Calculated properties

compound	space group	functional	average on-site harmonic force constant for calcium [N/m]	average on-site harmonic force constant for aluminum [N/m]	average on-site harmonic force constant for arsenic [N/m]
rhombohedral Al2As2Ca	R-3m, rhombohedral	DFT (r2SCAN)	72	130	135